| formula | case | functional | result |
|---|---|---|---|
| gaseous Pd(OAc)2⁺ | doublet, cation of: bis(acetato)palladium | ωB97X-D3(BJ) | Hirshfeld partial charge on palladium 1.08 e; Hirshfeld charge on each acetato ligand -0.04 e; Hirshfeld spin density on Pd 0.88; Hirshfeld spin population on each acetato ligand 0.06 |
| gaseous Pd(allyl)⁺ | singlet, cation of: (allyl)palladium | ωB97X-D3(BJ) | Hirshfeld partial charge on palladium 0.70 e; stockholder (Hirshfeld) charge of the coordinated allyl 0.30 e |
| gaseous PdCl | name: palladium monochloride | ωB97X-D3(BJ) | Hirshfeld partial charge on palladium 0.47 e; Hirshfeld partial charge on chlorine -0.47 e; Hirshfeld spin density on Pd 0.86; Hirshfeld spin density on Cl 0.14 |
| gaseous PdMe2⁻ | doublet, anion of: dimethylpalladium | ωB97X-D3(BJ) | Hirshfeld partial charge on palladium 0.25 e; Hirshfeld charge per methyl ligand -0.62 e; Hirshfeld spin density on Pd 0.87; unpaired spin population on each methyl ligand from Hirshfeld analysis 0.06 |
| gaseous PdI⁻ | singlet, anion of: palladium monoiodide | ωB97X-D3(BJ) | Hirshfeld partial charge on palladium -0.21 e; Hirshfeld partial charge on iodine -0.79 e |
| gaseous Pd(PF3)3⁻ | doublet, anion of: tris(trifluorophosphine)palladium | ωB97X-D3(BJ) | Hirshfeld partial charge on palladium 0.17 e; Hirshfeld charge on each trifluorophosphine ligand -0.39 e; Hirshfeld spin density on Pd 0.18; Hirshfeld spin population on each trifluorophosphine ligand 0.27 |
| gaseous PdCpF⁻ | doublet, anion of: (cyclopentadienyl)fluoropalladium | ωB97X-D3(BJ) | Hirshfeld partial charge on palladium 0.42 e; net Hirshfeld charge on the C₅H₅ ligand -0.81 e; Hirshfeld partial charge on fluorine -0.61 e; Hirshfeld spin density on Pd 0.76; Hirshfeld ρ_spin(Cp) 0.20; Hirshfeld spin density on F 0.05 |
| gaseous Pd(PMe3) | name: (trimethylphosphine)palladium | ωB97X-D3(BJ) | Hirshfeld partial charge on palladium 0.00 e; Hirshfeld charge on the trimethylphosphine ligand 0.00 e |
| gaseous PdCp(allyl)⁺ | doublet, cation of: (allyl)(cyclopentadienyl)palladium | ωB97X-D3(BJ) | Hirshfeld partial charge on palladium 0.71 e; net Hirshfeld charge on the C₅H₅ ligand 0.16 e; stockholder (Hirshfeld) charge of the coordinated allyl 0.13 e; Hirshfeld spin density on Pd 0.34; Hirshfeld ρ_spin(Cp) 0.61; Hirshfeld spin population on the allyl ligand 0.04 |